Simulation summary

Q: What does r²SCAN+rVV10 give for glassy Sb₃₇Te₆₃ (remark: a learned potential made the glass)?
A: The dens. is 5.863 g/cm³, the E-modulus is 21.1 GPa, the average number of nearest neighbors per atom is 2.64, the mean bond distance is 2.898 angstrom and the energy of formation from the elements is 0.00476 eV atom⁻¹.

Q: What does r2SCAN meta-GGA give for glassy Fe₅₉B₂₉Ge₁₂ (remark: a learned potential made the glass)?
A: The dens. is 7.164 g/cm³, the average number of nearest neighbors per atom is 11.4, the mean bond distance is 2.417 angstrom and the energy of formation from the elements is 0.0339 eV atom⁻¹.

Q: What does r²SCAN+rVV10 give for amorphous Si66Al21La7Zn6 oxide (remark: a learned potential made the glass)?
A: The dens. is 2.861 g/cm³, the E-modulus is 76.8 GPa, the average cation CN is 4.29, the mean bond distance is 1.784 angstrom and the energy of formation from the elements is -3.01 eV atom⁻¹.

Q: What does r²SCAN+rVV10 give for glassy Ge₂₂Te₆₄Se₁₄ (remark: a learned potential made the glass)?
A: The dens. is 5.228 g/cm³, the E-modulus is 18.3 GPa, the average number of nearest neighbors per atom is 2.55, the mean bond distance is 2.646 angstrom and the energy of formation from the elements is 0.0252 eV atom⁻¹.

Task: estimate the r2SCAN meta-GGA result for amorphous Co61B20Nb19 (remark: a learned potential made the glass).
Answer: dens. 8.430 g/cm³, average number of nearest neighbors per atom 12.0, mean bond distance 2.495 angstrom and energy of formation from the elements -0.0566 eV atom⁻¹

Task: estimate the r²SCAN+rVV10 result for glassy B₀.₅₃Si₀.₄₇O₀.₇₇₉N₀.₆₃₇ (remark: a learned potential made the glass).
Answer: dens. 2.275 g/cm³, E-modulus 95.7 GPa, average cation CN 3.42, mean bond distance 1.560 angstrom and energy of formation from the elements -1.87 eV atom⁻¹

Q: What does r²SCAN+rVV10 give for glassy Ge₂₄Sb₁₅Se₄₀Te₂₁ (remark: a learned potential made the glass)?
A: The dens. is 4.998 g/cm³, the E-modulus is 19.1 GPa, the average number of nearest neighbors per atom is 2.67, the mean bond distance is 2.568 angstrom and the energy of formation from the elements is -0.114 eV atom⁻¹.

Task: estimate the r²SCAN+rVV10 result for glassy As₄₃Ge₁₂Se₄₅ (remark: a learned potential made the glass).
Answer: dens. 4.453 g/cm³, E-modulus 18.0 GPa, average number of nearest neighbors per atom 2.67, mean bond distance 2.436 angstrom and energy of formation from the elements -0.0488 eV atom⁻¹

Q: What does r²SCAN+rVV10 give for glassy Ge₃₁Se₅₀S₁₉ (remark: a learned potential made the glass)?
A: The dens. is 3.682 g/cm³, the E-modulus is 13.4 GPa, the average number of nearest neighbors per atom is 2.62, the mean bond distance is 2.336 angstrom and the energy of formation from the elements is -0.212 eV atom⁻¹.

Task: estimate the r2SCAN meta-GGA result for melt-quenched amorphous Co₆₈B₂₁Si₁₁ (remark: a learned potential made the glass).
Answer: dens. 7.775 g/cm³, average number of nearest neighbors per atom 11.9, mean bond distance 2.393 angstrom and energy of formation from the elements -0.0585 eV atom⁻¹

Q: What does r2SCAN meta-GGA give for melt-quenched amorphous Fe₅₅B₃₁Co₁₄ (remark: a learned potential made the glass)?
A: The dens. is 7.298 g/cm³, the average number of nearest neighbors per atom is 12.0, the mean bond distance is 2.392 angstrom and the energy of formation from the elements is -0.0307 eV atom⁻¹.

Task: estimate the r²SCAN+rVV10 result for glassy As₂₂Ge₁₀Sb₁₀Te₅₈ (remark: a learned potential made the glass).
Answer: dens. 5.526 g/cm³, E-modulus 21.8 GPa, average number of nearest neighbors per atom 2.62, mean bond distance 2.706 angstrom and energy of formation from the elements 0.0671 eV atom⁻¹

Task: estimate the a learned potential result for glassy 55Al₂O₃-45Ta₂O₅ (mol%).
Answer: dens. 5.327 g/cm³, number density (ρN) 74.26 atoms/nm³ and average cation coordination 4.922

Q: What does r2SCAN meta-GGA give for melt-quenched amorphous Fe₇₆Ni₁₄Hf₁₀ (remark: a learned potential made the glass)?
A: The dens. is 8.942 g/cm³, the average number of nearest neighbors per atom is 12.5, the mean bond distance is 2.626 angstrom and the energy of formation from the elements is 0.0353 eV atom⁻¹.

Task: estimate the r2SCAN meta-GGA result for melt-quenched amorphous Fe₇₀B₂₅Mo₅ (remark: a learned potential made the glass).
Answer: dens. 7.422 g/cm³, average number of nearest neighbors per atom 12.0, mean bond distance 2.459 angstrom and energy of formation from the elements 0.0153 eV atom⁻¹

Task: estimate the r²SCAN+rVV10 result for glassy 63.4ZrO₂-27.3SiO₂-9.3Nb₂O₅ (mol%) (remark: a learned potential made the glass).
Answer: dens. 4.620 g/cm³, E-modulus 107 GPa, average cation CN 5.74, mean bond distance 2.018 angstrom and energy of formation from the elements -3.32 eV atom⁻¹